Simulation summary

crystal, space group, functional, E_form [eV per atom]
BiRuO₃, R3m, DFT-PBEsol, -0.9